DFT results

formula & symmetry & system & method & remark & result \\
\hline
α-PbO2-type TiO2 with 1 B for Ti and 1 Ta for Ti in 16 formula units & - & lowest arrangement found, stress-free & HSE06 on r²SCAN+rVV10 geometries & the same calculation in r2SCAN+rVV10 missed its lab check; the rutile cell can't hold a distortion that may lower it; these methods wrongly put other TiO2 phases below rutile; the α-PbO2-type cell's phonons weren't tested & energy relative to the rutile phase 7.7 meV per formula unit \\
bromellite (BeO) & - & $\mathrm{Ar_{i}}$, in the growth that favours it most, with chemical potentials relative to the elements of 0 eV for Ar & r²SCAN with HSE06 band edges & a lower state may be missing; an unsure finite-size correction; the guest may have taken a host atom's site; not checked against measurements & formation energy with Fermi level at valence band top (charge +2) 6.16 eV \\
diamond(001)-2×1, otherwise covered with H & - & reaction F* + H* → HF(g) (recombinative desorption) at the two atoms of one dimer (C-F and C-H), 1.01 nm² cell & r²SCAN+rVV10 & - & zero-point correction to the activation barrier -0.22 eV; zero-point correction to the reaction energy (to the separated products) -0.16 eV \\
antimony-doped Zn$_{2}$SnO$_{4}$ (P$_{4122}$) with Sb substituting on 6.25% of Sn sites (7.7×10²⁰ cm⁻³) & - & periodic array of neutral dopants, at the undoped r2SCAN lattice, no spin-orbit coupling & TASK on r²SCAN geometries & not checked against measurements & shift of the valence band edge on doping (aligned at the host's cores) -0.030 eV; spectral weight kept by the valence band edge 99 %; share of the valence band edge on Sb 0.0 %; shift of the conduction band edge on doping (aligned at the host's cores) -0.122 eV; spectral weight kept by the conduction band edge 98 %; share of the conduction band edge on Sb 4.5 % \\
cubic NbC(111) surface & Fm-3m & 15.5 Å slab, with a stepped cut in a cell of 6.34 × 6.34 Å at 60°, on one of the slab's two faces, for the Nb atom 1.82 Å below the outermost atom & r²SCAN & r2SCAN probably overstates the clean faces' magnetism; may depend on the slab's thickness & Bader charge 1.39 e; shortest Nb-C distance 2.16 Å \\
intermediate for aqueous cleavage of the Ga-N bond in the Ga(OH)F(H$_{2}$O)-NHGa(OH)$_{2}$(H$_{2}$O) cluster model of GaN by HF in the presence of H$_{3}$O⁺ & - & 3 further explicit waters, etchant at 1 mol/L, its parts already together, a path on which the metal first binds the new group; at this point: with the bond whole and a new group other than water on the metal & B3LYP-D4/C-PCM & - & Ga-N distance (bond to the leaving group) 1.964 Å \\
monoclinic ZrO$_{2}$ & P2$_{1}$/c & $\mathrm{F_{O}}$-$\mathrm{Ga_{Zr}}$ pair, charge -1, spin 1/2, on the O site with 3 Zr at a mean 2.09 Å, about C1 symmetry, nucleus: O with 3 Zr at 2.08 to 2.18 Å, 2.48 Å from the atom with the most spin & DD-PBE0 on HSE06 geometries & this charge is never the stable one & isotropic ¹⁷O hyperfine coupling a -37.7 MHz; axial ¹⁷O hyperfine coupling b (A∥ = a + 2b) -3.12 MHz; quadrupole coupling eQVzz/h of ¹⁷O 0.24 MHz; net spin on the atom (in its Voronoi cell) 0.040 electrons \\
the reaction MoO2(acac)2* → MoO(acac)2* + O* on Mo(321) precovered with 5.4 Al per nm² & - & 1.67 nm² cell, acac: acetylacetonate & optB88-vdW//rev-vdW-DF2 & the same calculation in rev-vdW-DF2 missed its lab check on clean surfaces' barriers; the clean surface was searched harder than the layer & energy of the transition state less that on the clean surface, both relative to the gas 1.08 eV \\
α-cristobalite SiO2(101) with 4.9 single silanols per nm² & - & reaction Ga-O-H* + ZrCl4 → Ga-O-ZrCl3* + HCl (next cycle's ligand exchange; following O-H* + GaMe3 → O-GaMe2* + CH4 and then O-GaMe2* + H2O → O-GaMe(OH)* + CH4 and then O-GaMe(OH)* + H2O → O-Ga(OH)2* + CH4; the grafted Ga is bonded to one O and one OH of the surface), 1.63 nm² cell & RPBE//r²SCAN+rVV10 & r2SCAN+rVV10 missed its lab check on barriers; the starting surface has a lower form & activation barrier (from the adsorbed state) 0.87 eV; transition-state energy (relative to the separated reactants) 0.51 eV; reverse barrier (from the adsorbed products) 0.04 eV; overall barrier (largest rise from any state to a later one, desorption included) 0.87 eV \\
protolytic ligand exchange Al(CH$_{3}$CH(CH$_{3}$)O)(CH$_{3}$)Cl + HCl → Al(CH$_{3}$CH(CH$_{3}$)O)Cl$_{2}$ + CH$_{4}$ in the gas phase & - & - & ωB97M-V//ωB97X-D3(BJ) & this method missed its lab check on activation energies & activation enthalpy at 298 K (from separated reactants, singlet path) 17.4 kJ/mol \\
MgSiO$_{3}$ (amorphous) & - & reaction Mg-O + NH3 → Mg-NH2 + H-O of one molecule with one Mg-O bond, at one 2.09 Å bond picked as typical, with the attacked Mg bonded to 5 O, and the leaving O to 1 Si and 3 Mg at angles of 91°, 95° and 104° to the bond & transition-state theory on r²SCAN+rVV10 & not checked against measurements; a learned potential made the glass; other bonds change too; the search is unsure in glasses with a metal; rough, as the saddle's unstable mode wasn't resolved; a higher saddle may lie on the way; no tunnelling or back reaction & log10 of the rate per bond in s⁻¹ (in equilibrium with the gas at 1 bar, 400 °C) -14.6; log10 of the rate per bond in s⁻¹ (in equilibrium with the gas at 1 bar, 900 °C) -6.5 \\
surface-bound N atom on a slab of NiAl(110) with Al and Ni in the top layer & - & the most weakly bound atom of an adsorbed layer of 5.7 N atoms/nm² (4 per cell), with the others left on the surface, most stable site & rev-vdW-DF2 & - & vibrational frequency of N in the fixed host (lowest of three modes) 409 cm⁻¹; vibrational frequency of N in the fixed host (middle of three modes) 501 cm⁻¹; vibrational frequency of N in the fixed host (highest of three modes) 665 cm⁻¹ \\
amorphous HfO2 on amorphous InGa3Zn2O8 & - & O atom (bonded to 1 H at 0.98 Å and 2 Hf at 2.11 to 2.18 Å; bonded to the added H; 5.2 Å into the amorphous HfO2 from the interface) at interstitial H (charge +1; 5.7 Å into the amorphous HfO2 from the interface) in a stack & HSE06 ΔSCF & atoms' shifts narrowly missed their lab check; one small model of the interface; includes a wider rearrangement of the stack & core-level O 1s binding-energy shift (relative to the mean line inside the amorphous HfO2 without the defect) 1.59 eV \\
hexagonal NbB$_{2}$ & P6/mmm & Sb diffusion via vacancies, on Nb's site, paired with a vacancy of Nb & r²SCAN & - & Bader charge of Sb (at the transition state) 0.77 e; magnetic moment of Sb (at the transition state) 0 μB; relaxation volume (at the transition state) 9.2 Å³; shortest Sb-B distance (at the transition state) 2.29 Å; shortest Sb-Nb distance (at the transition state) 2.54 Å \\
Cu at the Σ3 (112)[1-10] symmetric tilt grain boundary (coherent twin) in bcc W & - & 1.36 solute atoms per nm² & RPBE & the same calculation in r2SCAN missed its lab check & segregation energy from its most stable site in bulk W (negative if bound) (most stable site) -0.37 eV \\
the reaction SiH3N(CH3)2* → SiH2N(CH3)2* + H* on Si-terminated NbSi2(10-12) precovered with 5.2 I per nm² & - & 1.53 nm² cell & RPBE//rev-vdW-DF2 & the surface itself rearranges; the layer rearranges into a higher form than its reference, and a lower one may exist; any barrier to entering the layer is left out; no saddle, as the path falls straight to the products; the top lies below the separated reactants or products & energy of the proposed path's top relative to the gas-phase reactant 0.55 eV \\
theta-Al$_{2}$O$_{3}$ & C2/m & $\mathrm{Pd_{i}}$ migration, path: the lowest for long-range travel along one line, charge +2 & HSE06 & a rival form or path lies close; not checked against measurements & lowest principal value of the saddle's elastic dipole less the ground state's orientation average (positive if it expands the crystal) -10.7 eV; middle principal value of the saddle's elastic dipole less the ground state's orientation average (positive if it expands the crystal) 8.3 eV; highest principal value of the saddle's elastic dipole less the ground state's orientation average (positive if it expands the crystal) 14.5 eV \\
a free-standing (011) film of 8 cation layers cut from monoclinic (P21/c) Hf0.5Zr0.5O2 & - & Hf and Zr in alternate planes, with 1 HF taken up on each face per 38 Å² cell & r²SCAN+rVV10 & not checked against measurements; sensitive to the arrangement of H & spacing between cation layers 1 and 2 (counted from the face with the higher vacuum level) 1.415 Å; spacing between cation layers 2 and 3 (counted from the face with the higher vacuum level) 2.206 Å; spacing between cation layers 3 and 4 (counted from the face with the higher vacuum level) 1.517 Å; spacing between cation layers 4 and 5 (counted from the face with the higher vacuum level) 2.163 Å; spacing between cation layers 5 and 6 (counted from the face with the higher vacuum level) 1.518 Å; spacing between cation layers 6 and 7 (counted from the face with the higher vacuum level) 2.202 Å \\
monoclinic HfO$_{2}$ & P2$_{1}$/c & $\mathrm{Sc_{Hf}}$-$\mathrm{H_{i}}$ pair, charge +1, spin 1/2, about C1 symmetry, nucleus: O with 3 Hf at 2.05 to 2.13 Å, 2.72 Å from the atom with the most spin & HSE06 & - & net p spin on the atom (in its PAW sphere) 0.035 electrons \\
V_P near the interface of an Al$_{2}$O$_{3}$ layer on the In-terminated InP(001) surface & - & 2.0 Å into the InP from interface 1, the upper cation-terminated (001) face of InP against Al2O3, at a site bonded to 4 In & TASK & one site in one model; includes a wider rearrangement of the stack; the same calculation in HSE06 missed its lab check & effective correlation energy U (charge +2) -0.81 eV \\
reaction ZrCp2Cl2* + Al(C2H5)2* → ZrCp2Cl* + Al(C2H5)2Cl* on Al-terminated D023-ZrAl3(110) & - & - & harmonic transition-state theory on r²SCAN+rVV10//rev-vdW-DF2 & the same calculation in rev-vdW-DF2 missed its lab check on barriers; only an estimate, as no saddle converged; a reactant or product has no intact minimum & log10 of the backward rate constant in s⁻¹ (300 °C, per site at unit coverages) 3.5 \\
amorphous In-Ga-O with In:Ga = 2:1 & - & O atom (bonded to 3 In and 1 Ga at 2.11 to 2.32 Å), defect-free, quenched sample 7 & LAK on r²SCAN geometries & such values missed their lab check; a learned potential made the glass & quadrupole coupling C_Q of ¹⁷O -2.36 MHz \\
fourth transition state in the aqueous cleavage of the Si-N bond of Si(NHSiH3)(NH2)2-NHSiH3 (a cluster model of silicon nitride) by HF with HCl & - & 3 further explicit waters, etchant at 1 mol/L, its parts already together, associative path; at this point: Si-N breaks & ωB97M-V/SMD//B3LYP-D4 & - & intrinsic atomic orbital charge on the central Si 1.86 e; intrinsic atomic orbital charge on the leaving N -1.04 e \\
amorphous In-Ga-Zn-O (In:Ga:Zn = 3:2:1) & - & In atom (bonded to 5 O; 2.53 Å from the defect) at interstitial H (charge +1; as a hydroxyl; nearest metals Ga at 2.4 Å, In at 2.5 Å, In at 2.8 Å, In at 2.9 Å and In at 3.0 Å) & r²SCAN & such values missed their lab check, which had only other elements; a learned potential made the glass & quadrupole coupling C_Q of ¹¹⁵In -166 MHz; field-gradient asymmetry η 0.84 \\